Calculated properties

Task: estimate the transition-state theory on RPBE with PBEsol's prefactor result for a single Pd atom adsorbed at the B step edge (triangular microfacet) of Ru(0001) (remark: the same calculation in r2SCAN+rVV10 missed its lab check on barriers).
Answer: downhill hop rate across the step edge, per path, 25 °C 16000 s⁻¹, downhill hop rate across the step edge, per path, 100 °C 640000 s⁻¹, downhill hop rate across the step edge, per path, 250 °C 4.2e+07 s⁻¹ and downhill hop rate across the step edge, per path, 400 °C 4.3e+08 s⁻¹

Q: What does transition-state theory on r2SCAN+rVV10 with RPBE's prefactor give for a single Bi adatom at an A step (with a square microfacet) of Ni(111) (remark: this method missed its lab check on barriers)?
A: The downhill hop rate across the step edge, per path, 25 °C is 1600 s⁻¹, the downhill hop rate across the step edge, per path, 100 °C is 94000 s⁻¹, the downhill hop rate across the step edge, per path, 250 °C is 9.6e+06 s⁻¹ and the downhill hop rate across the step edge, per path, 400 °C is 1.3e+08 s⁻¹.

Q: What does rev-vdW-DF2 give for HCOO adsorbed on Ir(211) precovered with 9.1 CO per nm² (1.09 nm² cell)?
A: The nearest surface Ir distance from adsorbate O is 2.11 angstrom, the r(O–C) within the adsorbate is 1.27 angstrom and the r(C–H) within the adsorbate is 1.11 angstrom.

Q: What does r2SCAN+rVV10//rev-vdW-DF2 give for Al(CH3)2F* on Pt(111) (remark: the same calculation in rev-vdW-DF2 missed its lab check on binding energies; a bond is so stretched that an adsorbate may be little more than its pieces)?
A: The harmonic-oscillator adsorption free energy at 10 Pa, 200 °C is -1.48 eV, the harmonic-oscillator adsorption free energy at 10 Pa, 300 °C is -1.19 eV and the harmonic-oscillator adsorption free energy at 10 Pa, 400 °C is -0.91 eV.

Task: estimate the r2SCAN meta-GGA result for an O atom (bonded to 2 In and 2 Zn at 1.97 to 2.11 Å) in amorphous In-Zn oxide (In:Zn = 2:1) (defect-free, quenched sample 7) (remark: such values missed their lab check; a learned potential made the glass; the sign means little, as η is near 1).
Answer: ¹⁷O NMR quadrupolar coupling parameter C_Q -1.57 MHz and asymmetry η_Q of the quadrupole coupling tensor 0.95

Q: What does PBEsol + harmonic transition-state theory on rescaled r2SCAN geometries and vibrations give for an extra S atom in amorphous Ti37Al27C36 (mean over cells, no tunneling) (remark: not checked against measurements; a site's energy may be too low, if the glass itself settled; a cell of the glass isn't fully settled; the settled glass's own saddles weren't calculated, which makes the barrier unsure; a most stable site has a host atom moved to another place, and a lower one may have been missed; mostly host atoms move at a saddle, so the prefactor is poor; the glass itself settled at a site, which makes this unsure; for H in metallic glasses such barriers are mostly above the measured ones; a learned potential made the glass; may be off by several orders of magnitude)?
A: The base-10 logarithm of the diffusivity in m²/s at 25 °C is -42.7, the base-10 logarithm of the diffusivity in m²/s at 100 °C is -35.4 and the base-10 logarithm of the diffusivity in m²/s at 400 °C is -22.6.

Task: estimate the r2SCAN+rVV10 result for the band of the antisymmetric N-C stretch of CH3 bonded to N (3 modes per cell) at the reacting site after the step Mg-O-H* + Hf(NMe2)4 → Mg-O-Hf(NMe2)3* + HNMe2 (earlier: MgCp2 binds at O-H and loses Cp as CpH, then H2O replaces the grafted group's Cp with OH, releasing CpH) on hydroxylated α-cristobalite SiO2(101) (single silanols, 4.9 OH/nm²) (1.6 nm² cell) (remark: not checked against measurements; the product may have lower forms).
Answer: infrared band strength per cell for out-of-plane polarisation 45 km/mol

Q: What does ωB97M-V//ωB97X-D3(BJ) give for the metathesis reaction MoBr4 + SiH2I2 → MoBr3I + SiH2BrI in the gas phase (remark: not checked against measurements)?
A: The activation enthalpy ΔH‡ at 298 K for the triplet pathway from isolated reactants is 68.5 kJ/mol.

Task: estimate the HSE06 + transition-state theory with r2SCAN prefactors result for interstitial H in amorphous In-Ga-Sn-Zn oxide (In:Ga:Sn:Zn = 2:1:1:2) (mean over samples) (remark: a learned potential made the glass; the activation energy is too high, to judge by measurements on In-Ga-Zn oxides).
Answer: activation energy of the defect diffusion coefficient, charge +1, 100–400 °C 1.30 eV

Q: What does PBEsol (partly with r2SCAN force constants) + T-matrix give for Fe on Si's site in 3C-SiC (space group F-43m) (neutral) (remark: not checked against measurements; from a small supercell, whose images affect the defect strongly)?
A: The first (lowest) phonon-scattering resonance frequency, from phase shifts, whether sharp or broad is 6.9 THz.

Task: estimate the r2SCAN+rVV10 with HSE06 band edges result for interstitial Ni in GaAlSb2 (space group P-4m2) (an ordered alloy, with the pure elements as reservoirs) (remark: a lower state may be missing; not checked against measurements).
Answer: defect formation energy E^f for a mid-gap Fermi level 1.29 eV and favoured charge state with the Fermi energy at the middle of the band gap 0.00 e

Q: What does PBEsol ΔSCF on HSE06 geometries give for a Si atom (bonded to 1 O at 1.64 Å, 2 N at 1.76 to 1.77 Å and 1 C at 1.85 Å; 3.5 Å from the defect's centre; 0.8 Å into the 4H-SiC from the interface) at interstitial H (charge -1; 3.8 Å into the 4H-SiC from the interface) in a stack of SiO2 (nitrided) on SiC (4H polytype, (11-20) plane) (remark: atoms' shifts narrowly missed their lab check; one small model of the interface; the frozen core made Si's shifts 12% too large in test molecules)?
A: The Si 2p binding energy minus its average over interior sites of the 4H-SiC without the defect is 0.63 eV, the Si 2p binding energy shift due to initial-state effects, relative to the line averaged over the 4H-SiC interior before the defect is introduced is 0.13 eV and the screening contribution to the Si 2p binding-energy shift, referenced to the average peak position inside the 4H-SiC without the defect is 0.50 eV.

Q: What does r2SCAN meta-GGA give for a Zn atom (bonded to 4 O; 3.47 Å from the defect) at interstitial H (charge +1; as a hydroxyl; nearest metals Ga at 2.4 Å, Zn at 2.4 Å, Zn at 2.5 Å, Zn at 2.9 Å and Zn at 3.0 Å) in amorphous gallium zinc oxide with an atomic Ga:Zn ratio of 1:2 (remark: not checked against measurements; a learned potential made the glass; includes a lasting rearrangement of the glass; without the cell's charged background, about 0.2 eV higher per unit of positive charge; with the core hole its sign may differ)?
A: The Zn 1s BE shift (initial state only) vs. mean Zn BE of the defect-free film is 0.17 eV and the Zn 1s binding energy shift in the initial-state approximation, relative to the same atom without the defect is 0.09 eV.

Q: What does RPBE//rev-vdW-DF2 give for atomic P adsorbed on Cu(111) (remark: the same calculation in rev-vdW-DF2 missed its lab check)?
A: The energy of formation from PH3(g) and H2(g) is -0.06 eV.

Q: What does rev-vdW-DF2 give for the reaction Ni(acac)2* → Ni(acac)* + acac* on Ni/Si-terminated NiSi(111) precovered with 5.2 Cl per nm² (1.54 nm² cell, acac: acetylacetonate) (remark: this method missed its lab check on clean surfaces' barriers; the layer rearranges into a higher form than its reference, and a lower one may exist; the search may have missed a lower arrangement of the layer; a lower path may have been missed; the saddle is mainly another motion than the bond's breaking; DFT didn't follow the whole path)?
A: The E_a from the adsorbed reactant is 0.41 eV.

Q: What does r2SCAN meta-GGA give for Ar trapped at a vacancy of Ni in Ni3Si (space group Pm-3m) (Ar next to 11 Ni and 1 Si, one Si atom moved from its own site to a site of Ni, including the vacancy's formation, Ar taken from Ar gas, removed Ni referred to the pure element) (remark: not checked against measurements)?
A: The heat of solution without zero-point correction is 8.74 eV and the zero-point-corrected energy of solution ΔE_sol is 8.78 eV.

Q: What does r2SCAN meta-GGA give for a pair made of Ga on a lattice site and S on a lattice site in Ge (germanium) (at the measured lattice, charge +1) (remark: such values missed their lab check; one k-point can split like atoms by about 0.3 eV)?
A: The average initial-state Ge 2p core-level shift (CLS, binding-energy scale) from pristine bulk for 3 atoms in the shell 3.1 Å from the defect center, lower in value of the shell's 2 environments is -0.12 eV, the mean Ge 2p BE shift vs. defect-free bulk in the initial-state approximation (3 atoms 3.1 Å from the defect centre, higher-valued of 2 groups at this distance) is 1.01 eV, the initial-state Ge 2p BE shift vs. the perfect crystal (avg. of 4 atoms, 4.2 Å from defect center) is 0.29 eV, the initial-state Ge 2p BE shift vs. the perfect crystal (avg. of 3 atoms, 5.0 Å from defect center) is 0.09 eV and the initial-state Ge 2p BE shift vs. the perfect crystal (avg. of 3 atoms, 5.1 Å from defect center) is 0.30 eV.

Q: What does LAK on r2SCAN geometries give for an O atom (bonded to 1 In, 1 Ga and 2 Zn; 2.68 Å from the defect) at an O vacancy holding two H (charge 0; as two H on metals; the missing O was bonded to 2 In and 2 Zn; nearest metals Zn at 1.8 Å, In at 2.2 Å, In at 2.4 Å, Zn at 2.6 Å and Ga at 3.3 Å) in amorphous multicomponent oxide with In, Ga and Zn cations in a mole ratio of 1:1:2 (remark: such values missed their lab check; a learned potential made the glass)?
A: The ¹⁷O NMR quadrupolar coupling parameter C_Q is -4.30 MHz.

Task: estimate the HSE06 hybrid DFT result for a Hf atom (bonded to 2 H at 1.88 to 1.92 Å and 5 O at 2.01 to 2.33 Å; bonded to the added H; 1.4 Å into the amorphous HfO2 from the interface) at an O vacancy with added 2 H (charge -2; 1.1 Å into the amorphous HfO2 from the interface) in a stack of all-amorphous HfO2-on-SiO2 stack (remark: one small model of the interface).
Answer: hafnium partial atomic charge (IAO scheme, ground state) 1.12 e

Q: What does r2SCAN meta-GGA give for an O atom (bonded to 1 In and 3 Zn; 3.51 Å from the defect) at interstitial H (charge -1; as a hydroxyl; nearest metals Zn at 2.4 Å, Zn at 2.5 Å, In at 2.7 Å, In at 2.9 Å and In at 3.0 Å) in amorphous In-Ga-Zn oxide (In:Ga:Zn = 2:1:2) (remark: such values missed their lab check; a learned potential made the glass; it may ionize in a larger cell; metals trap two of the electrons, and in HSE06 such forms are almost never as stable as charge +1; includes a lasting rearrangement of the glass)?
A: The ¹⁷O NMR quadrupolar coupling parameter C_Q is 2.82 MHz and the asymmetry η_Q of the quadrupole coupling tensor is 0.63.

Task: estimate the r2SCAN+rVV10 result for HF/SnO2(110) (rutile, 4.7 molecules nm⁻² adsorbed on the clean surface) (1.29 nm² cell) (remark: sensitive to the slab's thickness).
Answer: mean Bader charge before modification of surface O bonded to 1 H of the added atoms -1.22 e, final-state mean Bader charge of surface oxygen bonded to 1 added H -1.26 e, initial mean bond distance to back-bonded Sn neighbors, intact bonds, for surface O that takes up 1 added H 1.978 angstrom and mean d(O–Sn) of intact back bonds, post-modification, surface O with 1 added H 2.098 angstrom

Q: What does r2SCAN meta-GGA give for an O atom (bonded to 2 Ga and 1 Zn; 3.51 Å from the defect) at interstitial H (charge +1; as a hydroxyl; nearest metals Zn at 2.4 Å, Ga at 2.5 Å, Ga at 2.8 Å, Ga at 2.8 Å and Ga at 2.9 Å) in amorphous gallium zinc oxide with an atomic Ga:Zn ratio of 2:1 (remark: such values missed their lab check; a learned potential made the glass; includes a lasting rearrangement of the glass)?
A: The ¹⁷O NMR quadrupolar coupling parameter C_Q is 2.19 MHz and the asymmetry η_Q of the quadrupole coupling tensor is 0.59.

Q: What does HSE06 hybrid DFT give for an Al vacancy near the interface of SiO2 on the polar faces of Al0.25Ga0.75N (5.8 Å into the Al0.25Ga0.75N from interface 1, the metal face, (0001), of Al0.25Ga0.75N against SiO2, at a site bonded to 4 N, Fermi level at the VBM of Al0.25Ga0.75N, against fcc Al) (remark: one site in one model; a hybrid's energy for a metal is a doubtful reference; not checked against measurements)?
A: The formation energy, charge state 0 is 9.70 eV and the formation energy, charge state -1 is 11.23 eV.

Task: estimate the HSE06 hybrid DFT result for interstitial O near the interface of amorphous HfO2 on amorphous In3GaZn2O8 (4.3 Å into the amorphous In3GaZn2O8 from interface 2, bonded to 1 In + 2 O at charge +2, bonded to 3 In + 1 Zn at charge -2, Fermi level at the VBM of amorphous In3GaZn2O8, against O2 molecules) (remark: one site in one model; not converged with the cell's size; its depth differs with its charge; not checked against measurements).
Answer: formation energy, charge state +2 -0.26 eV